First-principles data

GaAl₃P₄ (P4̄3m, #215), neutral native P interstitial, 32-atom supercell, referenced to the pure elements by GGA-PBE -> defect formation energy 3.3 eV